Relaxed structures from a DFT study of atomic H adsorbed on Mo(321) precovered with 1.2 PhEt per nm²

They can include metastable forms and reference structures, such as a clean host or a free molecule. Learned potentials proposed many of the starting structures, and made any amorphous part.

A slab (C16H21Mo99), relaxed in rev-vdW-DF2 with the first 45 atoms held:
136
Lattice="13.6343 0 0 -5.9991 12.2436 0 0 0 27.5" pbc="T T F"
Mo 0 0 6
Mo 2.363 1.36 6
Mo 4.727 2.721 6
Mo 7.09 4.081 6
Mo 9.453 5.442 6
Mo -1.818 6.802 6
Mo 0.545 8.162 6
Mo 2.909 9.523 6
Mo 5.272 10.883 6
Mo 9.271 0.291 6.841
Mo 11.635 1.652 6.841
Mo 0.364 3.012 6.841
Mo 2.727 4.373 6.841
Mo 5.09 5.733 6.841
Mo 7.453 7.093 6.841
Mo -3.818 8.454 6.841
Mo -1.454 9.814 6.841
Mo 0.909 11.175 6.841
Mo 4.908 0.583 7.683
Mo 7.272 1.943 7.683
Mo 9.635 3.304 7.683
Mo -1.636 4.664 7.683
Mo 0.727 6.025 7.683
Mo 3.09 7.385 7.683
Mo 5.454 8.745 7.683
Mo 7.817 10.106 7.683
Mo -3.454 11.466 7.683
Mo 0.545 0.875 8.525
Mo 2.909 2.235 8.525
Mo 5.272 3.595 8.525
Mo 7.635 4.956 8.525
Mo 9.998 6.316 8.525
Mo -1.272 7.677 8.525
Mo 1.091 9.037 8.525
Mo 3.454 10.397 8.525
Mo 5.817 11.758 8.525
Mo 9.817 1.166 9.366
Mo 12.18 2.526 9.366
Mo 0.909 3.887 9.366
Mo 3.272 5.247 9.366
Mo 5.636 6.608 9.366
Mo 7.999 7.968 9.366
Mo -3.272 9.328 9.366
Mo -0.909 10.689 9.366
Mo 1.454 12.049 9.366
Mo 3.092 0.119 10.215
Mo 5.453 1.474 10.218
Mo 7.817 2.835 10.223
Mo 10.185 4.197 10.212
Mo -1.085 5.562 10.208
Mo 1.279 6.92 10.224
Mo 3.644 8.269 10.216
Mo 6.007 9.635 10.208
Mo -5.268 10.993 10.223
Mo 12.388 0.412 11.039
Mo 1.109 1.774 11.043
Mo 5.838 4.486 11.041
Mo 8.197 5.85 11.039
Mo 3.461 3.136 11.093
Mo -3.077 7.218 11.086
Mo -0.702 8.589 11.07
Mo 1.666 9.943 11.072
Mo 4.038 11.297 11.07
Mo 8.017 0.712 11.893
Mo 10.372 2.051 11.88
Mo -0.89 3.408 11.866
Mo 1.461 4.794 11.926
Mo 3.834 6.132 11.886
Mo 6.21 7.483 11.876
Mo 8.562 8.863 11.925
Mo -2.702 10.245 11.903
Mo -0.336 11.598 11.911
Mo 8.403 3.689 12.74
Mo 3.629 1 12.775
Mo 6.018 2.365 12.767
Mo 10.712 5.063 12.762
Mo -0.539 6.445 12.771
Mo 1.871 7.758 12.817
Mo 4.226 9.128 12.756
Mo 6.573 10.551 12.768
Mo -4.696 11.861 12.758
Mo 12.904 1.339 13.525
Mo 3.991 4.004 13.459
Mo 6.367 5.415 13.542
Mo -2.534 8.062 13.495
Mo -0.232 9.417 13.504
Mo 2.173 10.75 13.494
Mo 4.503 12.131 13.466
Mo 1.606 2.573 13.649
Mo 8.711 6.643 13.639
Mo 6.183 0.159 14.216
Mo 8.563 1.502 14.216
Mo -0.443 4.387 14.241
Mo 6.677 8.501 14.249
Mo -4.481 9.672 14.246
Mo -2.166 11.067 14.24
Mo 10.924 2.825 14.302
Mo 2.068 5.588 14.267
Mo 4.424 6.919 14.335
H 1.492 9.057 14.319
C 0.477 1.539 15.616
C 7.591 5.684 15.621
H 0.756 0.501 15.826
C 12.672 1.849 15.839
H 7.874 4.651 15.848
C 1.538 2.515 15.864
C 6.146 5.989 15.851
C 8.643 6.67 15.867
C 1.091 3.911 16.037
C 8.194 8.061 16.065
H 3.129 1.109 16.211
C -1.302 3.238 16.22
H 10.26 5.292 16.156
C 5.804 7.38 16.228
H 12.12 1.052 16.348
C -0.259 4.206 16.439
H 1.875 4.613 16.41
H 5.608 5.193 16.379
H 8.975 8.762 16.439
H 3.589 2.789 16.461
H -2.943 6.971 16.459
C 6.844 8.35 16.456
C 2.769 2.066 16.631
C 9.889 6.224 16.613
H 11.397 3.4 16.779
H 4.858 7.553 16.768
H -0.489 5.162 16.918
H 6.602 9.307 16.924
C 2.491 1.918 18.132
C 9.628 6.025 18.112
H 1.7 1.174 18.312
H 8.859 5.255 18.278
H 2.159 2.871 18.572
H 10.545 5.708 18.632
H 9.277 6.956 18.584
H 3.395 1.592 18.668

A slab (C16H21Mo99), relaxed in rev-vdW-DF2 with the first 45 atoms held:
136
Lattice="13.6343 0 0 -5.9991 12.2436 0 0 0 27.5" pbc="T T F"
Mo 0 0 6
Mo 2.363 1.36 6
Mo 4.727 2.721 6
Mo 7.09 4.081 6
Mo 9.453 5.442 6
Mo -1.818 6.802 6
Mo 0.545 8.162 6
Mo 2.909 9.523 6
Mo 5.272 10.883 6
Mo 9.271 0.291 6.841
Mo 11.635 1.652 6.841
Mo 0.364 3.012 6.841
Mo 2.727 4.373 6.841
Mo 5.09 5.733 6.841
Mo 7.453 7.093 6.841
Mo -3.818 8.454 6.841
Mo -1.454 9.814 6.841
Mo 0.909 11.175 6.841
Mo 4.908 0.583 7.683
Mo 7.272 1.943 7.683
Mo 9.635 3.304 7.683
Mo -1.636 4.664 7.683
Mo 0.727 6.025 7.683
Mo 3.09 7.385 7.683
Mo 5.454 8.745 7.683
Mo 7.817 10.106 7.683
Mo -3.454 11.466 7.683
Mo 0.545 0.875 8.525
Mo 2.909 2.235 8.525
Mo 5.272 3.595 8.525
Mo 7.635 4.956 8.525
Mo 9.998 6.316 8.525
Mo -1.272 7.677 8.525
Mo 1.091 9.037 8.525
Mo 3.454 10.397 8.525
Mo 5.817 11.758 8.525
Mo 9.817 1.166 9.366
Mo 12.18 2.526 9.366
Mo 0.909 3.887 9.366
Mo 3.272 5.247 9.366
Mo 5.636 6.608 9.366
Mo 7.999 7.968 9.366
Mo -3.272 9.328 9.366
Mo -0.909 10.689 9.366
Mo 1.454 12.049 9.366
Mo 3.091 0.117 10.204
Mo 5.457 1.481 10.22
Mo 7.825 2.828 10.214
Mo 10.188 4.195 10.208
Mo -1.086 5.552 10.226
Mo 1.267 6.923 10.214
Mo 3.636 8.274 10.218
Mo 6 9.637 10.227
Mo -5.271 10.998 10.21
Mo 12.377 0.409 11.039
Mo -3.06 7.216 11.041
Mo -0.711 8.576 11.044
Mo 4.02 11.292 11.041
Mo 1.106 1.775 11.084
Mo 3.482 3.14 11.063
Mo 5.847 4.502 11.069
Mo 8.221 5.861 11.072
Mo 1.645 9.94 11.093
Mo 8.005 0.693 11.882
Mo 10.382 2.045 11.879
Mo -0.891 3.423 11.931
Mo 1.483 4.802 11.9
Mo 3.822 6.142 11.871
Mo 6.192 7.503 11.91
Mo 8.555 8.858 11.879
Mo -2.714 10.211 11.869
Mo -0.365 11.589 11.92
Mo 6.584 10.478 12.742
Mo 3.645 1.006 12.772
Mo 6.047 2.327 12.784
Mo 8.391 3.68 12.768
Mo 10.752 5.111 12.769
Mo -0.509 6.413 12.763
Mo 1.824 7.792 12.78
Mo 4.19 9.165 12.766
Mo -4.741 11.864 12.768
Mo 1.644 2.625 13.485
Mo 3.977 3.981 13.474
Mo 6.326 5.312 13.468
Mo 8.679 6.695 13.465
Mo -2.554 8.143 13.533
Mo 2.176 10.812 13.456
Mo 4.545 12.217 13.54
Mo 12.899 1.193 13.625
Mo -0.211 9.375 13.641
Mo 6.217 0.141 14.242
Mo 10.881 3.081 14.249
Mo -0.295 4.231 14.246
Mo 2.064 5.642 14.248
Mo 6.733 8.295 14.247
Mo -2.267 11.197 14.246
Mo 8.6 1.529 14.346
Mo 4.336 6.989 14.275
Mo -4.53 9.628 14.314
C 11.751 0.246 15.646
H 5.509 7.717 15.597
C -1.345 8.372 15.618
H -1.066 7.336 15.839
C -2.788 8.684 15.843
C 10.311 0.548 15.856
C 12.769 1.258 15.859
C -0.285 9.35 15.862
H 6.048 11.46 15.862
C -0.733 10.745 16.039
C 12.336 2.638 16.104
H 0.11 0.942 16.242
H 7.695 1.885 16.186
C 9.938 1.936 16.238
H 1.305 7.944 16.224
C -3.125 10.072 16.231
H -3.335 7.886 16.358
C -2.081 11.038 16.447
H 0.051 11.448 16.407
H 3.773 11.982 16.359
C 10.977 2.911 16.469
H -0.526 3.337 16.488
H 1.769 9.625 16.451
C 0.947 8.907 16.633
H -4.064 10.241 16.782
C 8.579 2.171 16.869
H 10.72 3.861 16.946
H -2.311 11.997 16.919
H 8.44 3.252 17.028
H 8.374 0.299 17.986
C 0.673 8.781 18.137
C 8.329 1.384 18.159
H -0.12 8.042 18.329
H 7.336 1.622 18.568
H 0.345 9.741 18.565
H 1.577 8.459 18.674
H 9.088 1.64 18.913

A slab (C16H21Mo99), relaxed in rev-vdW-DF2 with the first 45 atoms held:
136
Lattice="13.6343 0 0 -5.9991 12.2436 0 0 0 27.5" pbc="T T F"
Mo 0 0 6
Mo 2.363 1.36 6
Mo 4.727 2.721 6
Mo 7.09 4.081 6
Mo 9.453 5.442 6
Mo -1.818 6.802 6
Mo 0.545 8.162 6
Mo 2.909 9.523 6
Mo 5.272 10.883 6
Mo 9.271 0.291 6.841
Mo 11.635 1.652 6.841
Mo 0.364 3.012 6.841
Mo 2.727 4.373 6.841
Mo 5.09 5.733 6.841
Mo 7.453 7.093 6.841
Mo -3.818 8.454 6.841
Mo -1.454 9.814 6.841
Mo 0.909 11.175 6.841
Mo 4.908 0.583 7.683
Mo 7.272 1.943 7.683
Mo 9.635 3.304 7.683
Mo -1.636 4.664 7.683
Mo 0.727 6.025 7.683
Mo 3.09 7.385 7.683
Mo 5.454 8.745 7.683
Mo 7.817 10.106 7.683
Mo -3.454 11.466 7.683
Mo 0.545 0.875 8.525
Mo 2.909 2.235 8.525
Mo 5.272 3.595 8.525
Mo 7.635 4.956 8.525
Mo 9.998 6.316 8.525
Mo -1.272 7.677 8.525
Mo 1.091 9.037 8.525
Mo 3.454 10.397 8.525
Mo 5.817 11.758 8.525
Mo 9.817 1.166 9.366
Mo 12.18 2.526 9.366
Mo 0.909 3.887 9.366
Mo 3.272 5.247 9.366
Mo 5.636 6.608 9.366
Mo 7.999 7.968 9.366
Mo -3.272 9.328 9.366
Mo -0.909 10.689 9.366
Mo 1.454 12.049 9.366
Mo 3.098 0.108 10.215
Mo 5.461 1.474 10.208
Mo 7.822 2.831 10.226
Mo 10.175 4.201 10.214
Mo -1.091 5.552 10.218
Mo 1.275 6.917 10.227
Mo 3.638 8.279 10.212
Mo 6 9.64 10.206
Mo -5.27 11.004 10.218
Mo 5.846 4.494 11.04
Mo 8.196 5.856 11.045
Mo -0.708 8.569 11.041
Mo 1.65 9.932 11.039
Mo 12.389 0.419 11.065
Mo 1.116 1.782 11.067
Mo 3.492 3.14 11.071
Mo -3.082 7.216 11.093
Mo 4.013 11.296 11.088
Mo 8.013 0.702 11.929
Mo 10.391 2.08 11.902
Mo -0.905 3.421 11.873
Mo 1.466 4.783 11.91
Mo 3.83 6.138 11.879
Mo 6.197 7.491 11.867
Mo 8.549 8.873 11.922
Mo -2.723 10.214 11.885
Mo -0.341 11.568 11.875
Mo 1.86 7.76 12.745
Mo 3.658 0.966 12.759
Mo 6.021 2.388 12.764
Mo 8.395 3.694 12.761
Mo 10.731 5.067 12.78
Mo -0.533 6.441 12.766
Mo 4.171 9.143 12.768
Mo 6.558 10.527 12.776
Mo -4.677 11.853 12.791
Mo 12.883 1.26 13.477
Mo 1.599 2.592 13.466
Mo 3.954 3.973 13.464
Mo 6.355 5.419 13.527
Mo -2.553 8.078 13.457
Mo -0.181 9.491 13.537
Mo 4.551 12.145 13.488
Mo 8.697 6.657 13.644
Mo 2.166 10.721 13.64
Mo 6.126 0.338 14.244
Mo 8.607 1.508 14.239
Mo 10.966 2.917 14.248
Mo 2.007 5.572 14.248
Mo 6.653 8.465 14.245
Mo -0.39 4.269 14.277
Mo 4.382 6.902 14.311
Mo -4.487 9.68 14.26
Mo -2.141 11.012 14.324
H 0.788 4.989 15.598
C 7.573 5.619 15.611
C 1.03 9.752 15.619
H 7.849 4.58 15.819
C 6.134 5.934 15.84
H 1.308 8.718 15.847
C -0.411 10.066 15.846
C 8.638 6.59 15.862
C 2.088 10.733 15.863
C 8.196 7.986 16.039
C 1.643 12.126 16.061
H 10.226 5.18 16.207
C 5.801 7.321 16.229
H 3.695 9.347 16.169
C -0.75 11.456 16.222
H 5.581 5.137 16.35
H 8.426 0.582 16.432
C 6.848 8.286 16.443
H 8.982 8.685 16.409
H -0.957 9.27 16.365
C 6.294 0.178 16.45
H -2.944 6.858 16.455
H 4.136 11.025 16.462
C 9.869 6.138 16.627
C 3.328 10.285 16.618
H 4.869 7.484 16.793
H -1.694 11.633 16.764
H 6.057 1.135 16.921
H 6.622 9.241 16.925
C 9.594 5.992 18.129
C 3.059 10.098 18.117
H 8.802 5.249 18.313
H 2.287 9.331 18.285
H 9.264 6.947 18.569
H 3.973 9.782 18.644
H 2.709 11.033 18.58
H 10.499 5.665 18.662

A slab (C16H20Mo99), relaxed in rev-vdW-DF2 with the first 45 atoms held:
135
Lattice="13.6343 0 0 -5.9991 12.2436 0 0 0 27.5" pbc="T T F"
Mo 0 0 6
Mo 2.363 1.36 6
Mo 4.727 2.721 6
Mo 7.09 4.081 6
Mo 9.453 5.442 6
Mo -1.818 6.802 6
Mo 0.545 8.162 6
Mo 2.909 9.523 6
Mo 5.272 10.883 6
Mo 9.271 0.291 6.841
Mo 11.635 1.652 6.841
Mo 0.364 3.012 6.841
Mo 2.727 4.373 6.841
Mo 5.09 5.733 6.841
Mo 7.453 7.093 6.841
Mo -3.818 8.454 6.841
Mo -1.454 9.814 6.841
Mo 0.909 11.175 6.841
Mo 4.908 0.583 7.683
Mo 7.272 1.943 7.683
Mo 9.635 3.304 7.683
Mo -1.636 4.664 7.683
Mo 0.727 6.025 7.683
Mo 3.09 7.385 7.683
Mo 5.454 8.745 7.683
Mo 7.817 10.106 7.683
Mo -3.454 11.466 7.683
Mo 0.545 0.875 8.525
Mo 2.909 2.235 8.525
Mo 5.272 3.595 8.525
Mo 7.635 4.956 8.525
Mo 9.998 6.316 8.525
Mo -1.272 7.677 8.525
Mo 1.091 9.037 8.525
Mo 3.454 10.397 8.525
Mo 5.817 11.758 8.525
Mo 9.817 1.166 9.366
Mo 12.18 2.526 9.366
Mo 0.909 3.887 9.366
Mo 3.272 5.247 9.366
Mo 5.636 6.608 9.366
Mo 7.999 7.968 9.366
Mo -3.272 9.328 9.366
Mo -0.909 10.689 9.366
Mo 1.454 12.049 9.366
Mo 3.092 0.118 10.204
Mo 5.459 1.478 10.218
Mo 7.827 2.827 10.212
Mo 10.19 4.195 10.207
Mo -1.083 5.552 10.225
Mo 1.274 6.923 10.218
Mo 3.637 8.278 10.219
Mo 6.001 9.638 10.223
Mo -5.269 10.998 10.211
Mo 12.379 0.41 11.039
Mo -3.061 7.215 11.041
Mo -0.709 8.575 11.044
Mo 4.021 11.291 11.043
Mo 1.107 1.776 11.084
Mo 3.485 3.143 11.065
Mo 5.85 4.498 11.07
Mo 8.221 5.857 11.072
Mo 1.644 9.941 11.095
Mo 8.008 0.692 11.882
Mo 10.382 2.046 11.879
Mo -0.889 3.423 11.929
Mo 1.488 4.801 11.905
Mo 3.849 6.159 11.903
Mo 6.2 7.509 11.9
Mo 8.554 8.856 11.88
Mo -2.711 10.209 11.869
Mo -0.364 11.591 11.923
Mo 6.582 10.489 12.74
Mo 3.648 1.008 12.77
Mo 6.049 2.328 12.788
Mo 8.391 3.681 12.771
Mo 10.754 5.114 12.769
Mo -0.51 6.417 12.763
Mo 1.814 7.803 12.779
Mo 4.194 9.173 12.768
Mo -4.742 11.868 12.764
Mo 1.649 2.624 13.489
Mo 3.987 3.958 13.483
Mo 6.326 5.304 13.483
Mo 8.68 6.692 13.469
Mo -2.55 8.143 13.532
Mo 2.176 10.82 13.458
Mo 4.547 12.223 13.542
Mo 12.899 1.197 13.627
Mo -0.21 9.376 13.646
Mo 6.217 0.142 14.244
Mo 10.876 3.084 14.247
Mo 2.037 5.619 14.232
Mo 4.37 6.959 14.217
Mo 6.756 8.318 14.219
Mo -2.271 11.196 14.243
Mo 8.6 1.53 14.349
Mo -0.295 4.235 14.252
Mo -4.531 9.631 14.308
C 11.757 0.252 15.643
C -1.344 8.369 15.62
H -1.063 7.334 15.839
C -2.788 8.677 15.842
C 10.315 0.55 15.856
C 12.774 1.264 15.858
C -0.287 9.35 15.865
H 6.056 11.466 15.858
C -0.739 10.745 16.037
C -1.297 2.644 16.099
H 0.113 0.949 16.247
H 7.698 1.886 16.191
C 9.941 1.935 16.243
H 1.299 7.943 16.231
C -3.131 10.066 16.223
H -3.333 7.879 16.359
H 1.772 9.625 16.436
C -2.089 11.035 16.442
H 0.043 11.45 16.407
H 3.78 11.983 16.36
C 10.977 2.914 16.467
H -0.526 3.345 16.484
C 0.949 8.912 16.631
H -4.071 10.234 16.773
C 8.582 2.166 16.875
H 10.719 3.864 16.943
H -2.322 11.994 16.912
H 8.443 3.246 17.042
H 8.371 0.285 17.977
C 0.686 8.803 18.139
C 8.33 1.369 18.159
H -0.109 8.071 18.347
H 7.338 1.606 18.57
H 0.368 9.77 18.558
H 1.594 8.483 18.672
H 9.089 1.616 18.916
